First-principles data

At the r2SCAN+rVV10 level, Y-substituted polar orthorhombic HfO<sub>2</sub> with Y on 12.5% of cation sites and 3.12% of the O sites vacant to compensate it ((111) film, biaxial strain ε = 0%, one quasi-random cation arrangement in a Hf<sub>28</sub>Y<sub>4</sub>O<sub>62</sub> cell) shows a mean Bader charge of O of -1.38 e.